Simulation summary

At the HSE level, Au2LaZn2 (space group I4/mmm, no. 139) shows a density of states N(E) averaged over approximately E_F ± 0.2 eV of 0.480 states/eV per atom.

According to GAM, a neutral Au-site vacancy (site 3 of 3) in AuSn3 (space group C2, no. 5) (32-atom cell, Sn-rich) (remark: doubtful: it includes the strain energy of another functional's geometry) has a defect formation energy of 0.22 eV.

According to r²SCAN, Ni6SbTe2 (space group I4mm) has a density of states N(E) averaged over approximately E_F ± 0.2 eV of 0.650 states/eV per atom.

According to GGA-PBEsol, a Bi atom occupying a Sn lattice site (site 1 of 3) in PdSn5 (space group Fmmm, no. 69) (1 in 20) has a lattice parameter a of 9.350 Å, a lattice parameter b of 9.383 Å, a unit-cell parameter c of 13.65 Å, an average distance from the impurity site to the 10 nearest atoms of 3.271 Å and a volume change per atom of 1.115 %.

According to HSE12s, the (101) surface plane of Al3Co2Cu (space group P4/mmm, no. 123) (5.4 Å film) (remark: doubtful: it includes the strain energy of another functional's geometry) has a surface energy of 0.91 J/m².

According to r2SCAN+D3(BJ)-ATM, an In atom occupying a vanadium lattice site in LaO4V (space group P2_1/c, no. 14) (1 in 4) has a calculated energy of the lowest unoccupied state relative to the highest occupied state of 1.137 eV.

At the rMS-RPBEl level, a two-dimensional (2D) nanosheet of Ta3Te2 (space group I4/mmm, no. 139) (2 layers) (remark: doubtful) shows an electron work function of 3.57 eV.

At the GGA-PBEsol level, RbLiPdF6 (space group P312) (remark: doubtful) shows a m_h* (harmonic average over directions) of 6.433 m₀.